r2SCAN on HSE06 geometries gives a silicon–niobium defect pair (Si_Hf–Nb_Hf) in monoclinic HfO2 (charge 0, spin 1/2, about C1 symmetry, nucleus: Nb with 7 O at 2.01 to 2.27 Å, part of the defect and with the most spin) (remark: transition-metal guests' couplings missed their lab check; much of the isotropic part may be the PAW potential's error; the PAW potential put a test molecule's isotropic part far off; the orbital term is left out, and may be large; in a test radical the isotropic part was over 25% off the all-electron value) an A_iso(⁹³Nb) of -268 MHz.